Calculated properties

* ordered MgHf₀.₇₅Zr₀.₂₅RhGa [No. 215]: DFT-PBEsol E_f -0.5 eV per atom
* TlCsTe [No. 156], (112̄0) facet, 7.5 Å film: hybrid DFT (HSE06) computed E_g (direct) 1.721 eV
* W₃TaB₄ [No. 8]: DFT (r2SCAN) volume 11 Å3/atom
* CuTiZr [No. 129], (100) facet, 4.6 Å film: DFT (r2SCAN) mean distance to the closest neighbouring atom 2.669 Å, distance between the top and bottom atomic planes of the slab 2.850 Å, minimum atomic pair distance r_min 2.569 Å
* ScYCSe [No. 186], point defect Yᵢ⁰, 32-atom cell, from the pure elements: DFT-PBEsol E_f 4.7 eV
* In₄Ni₂MgCa [No. 38], point defect Ba_Ca, 1 in 4: DFT (r2SCAN) DOS near E_F (about ±0.4 eV) 0.400 states/eV per atom
* BiSb5S2Te7 [P1]: rVV10 cell parameter a 4.312 Å, unit-cell parameter b 10.41 Å, c-axis length 11.41 Å
* Zn₅Pt₆Mn [No. 65], (010) facet, 12.0 Å film: DFT (r2SCAN) (remark: not the ground state) net spin moment 0.4 μB/atom
* Pd2AgSn4 [R-3m], Sb substituting for Sn (10-fold site), 1 in 16: vdW-DF-cx (remark: doubtful: it includes the strain energy of another functional's geometry) substitutional energy 0.3 eV
* Ta₃TiO₆ [No. 148], point defect Taᵢ⁰, 40-atom cell: DFT-PBEsol M_tot per cell 0.998 μB, highest spin moment of any atom 0.188 μB
* Ru₃Nb [No. 194], (0001) facet, 6.5 Å film: rMS-RPBEl vacuum work function 4.4 eV
* CaIrO3-type magnesium metagermanate, point defect Nb_Ge, 1 in 6: DFT (LDA) M_tot per cell 0.958 μB, highest spin moment of any atom 0.592 μB
* ordered HgAl₁.₅Ga₀.₅Se₂Te₂ [No. 5]: r2SCANh computed energy gap 1.7 eV
* Nb5Ru6Pd [Immm], (010) surface, 10.1 Å film: PET-OMAD-S (machine-learned potential) γ_surf 2.4 J/m^2
* Sb₆S₃Se₂Te₄ [No. 8], free-standing 2D crystal, 2 layers: HSEsol (remark: doubtful) CBM depth below vacuum 4.4 eV
* ordered Mg₀.₅Cd₀.₅S₀.₅Se₀.₅ [No. 31], (100) facet, 8.3 Å film: DFT (LDA) CBM depth below vacuum 4.1 eV